{"compound": "Ga2ZrO3", "space_group": "P21/c", "method": "r2SCAN", "ρ [g/cm³]": 5.72, "E_hull (compound itself excluded from the hull) [meV/atom]": 49, "E_coh per atom [eV atom⁻¹]": 5.73, "total DOS at the Fermi energy [per eV per atom]": 0.05}